* gallium(III) nitride, substitutional sulfur impurity at the nitrogen site paired with a substitutional cadmium impurity at the gallium site, charge +1, spin 1/2, about C1 symmetry, nucleus: N with 3 Ga at 1.90 to 1.92 Å and 1 Cd at 2.10 Å, 3.63 Å from the atom with the most spin: HSE net p spin on the atom (in its PAW sphere) 0.054 electrons
* zinc(II) oxide, substitutional lithium impurity at the zinc site paired with a substitutional silver impurity at the zinc site, charge 0, spin 1, about Cs symmetry, nucleus: O with 2 Zn at 1.98 Å, 1 Li at 2.05 Å and 1 Ag at 2.10 Å, 2.1 Å from the atom with the most spin: HSE net p spin on the atom (in its PAW sphere) 0.427 electrons
* alpha-quartz SiO2 in P3221, B on Si's site next to S on O's site, charge 0, spin 1/2, about C1 symmetry, nucleus: O with 1 B at 1.37 Å and 1 Si at 1.60 Å, 2.96 Å from the atom with the most spin: HSE net p spin on the atom (in its PAW sphere) 0.017 electrons
* aluminum nitride, substitutional hafnium impurity at the aluminum site paired with a substitutional boron impurity at the aluminum site, charge 0, spin 1/2, about C1 symmetry, nucleus: N with 4 Al at 1.89 to 1.92 Å, 3.54 Å from the atom with the most spin: HSE net p spin on the atom (in its PAW sphere) 0.015 electrons